Computed values

parallel bilayer CdBr2 with AbC BcA stacking, site order: bottom to top, uppercase = anion
functional: rev-vdW-DF2
remark: not checked against measurements
interlayer C-mode frequency (rigid-layer approximation): 12.3 cm^-1
LB mode frequency (rigid-layer approximation): 25.4 cm^-1